Calculated properties

formula; symmetry; theory; bulk modulus K [GPa]
Ca3Mn2Cu2P4; P-3m1; DFT (r2SCAN); 74